r2SCAN predicts that the oxygen vacancy with an added hydrogen atom near the interface of orthorhombic Hf0.5Zr0.5O2(100) deposited on amorphous SiO2 (depth into orthorhombic Hf0.5Zr0.5O2 from interface 1: 5.9 Å) (remark: one site in one model; a metastable level in HSE06; the same calculation in HSE06 missed its lab check) has a CTL (+1/0) relative to the o-Hf0.5Zr0.5O2 VBM of 4.05 eV and a CTL (0/-1) relative to the o-Hf0.5Zr0.5O2 VBM of 4.05 eV.